Simulation summary

Formula  Symmetry  Theory  Remark  Result
AlBCu₂S₄  I-4  DFT-r2SCAN  signs depend on the cell's orientation  ionic contribution to the clamped EO tensor element r51 -0.01 pm/V; ionic contribution to the clamped EO tensor element r13 -0.03 pm/V; ionic contribution to the clamped EO tensor element r63 -0.01 pm/V; ionic contribution to the clamped EO tensor element r41 -0.46 pm/V
Al₉BO₁₉Si₂  Cm  DFT-r2SCAN  signs depend on the cell's orientation  ionic contribution to the clamped EO tensor element r11 -0.38 pm/V; ionic contribution to the clamped EO tensor element r33 -0.29 pm/V; ionic contribution to the clamped EO tensor element r31 -0.20 pm/V; ionic contribution to the clamped EO tensor element r62 -0.12 pm/V; ionic contribution to the clamped EO tensor element r42 -0.10 pm/V; ionic contribution to the clamped EO tensor element r13 -0.16 pm/V
CoLaO₆Te  P312  r²SCAN and r²SCAN+U  signs depend on the cell's orientation  ionic contribution to the clamped EO tensor element r22 -0.10 pm/V; ionic contribution to the clamped EO tensor element r41 -0.28 pm/V
F₅GaMg  C222₁  DFT-r2SCAN  signs depend on the cell's orientation  ionic contribution to the clamped EO tensor element r52 0.54 pm/V; ionic contribution to the clamped EO tensor element r63 0.27 pm/V; ionic contribution to the clamped EO tensor element r41 -0.18 pm/V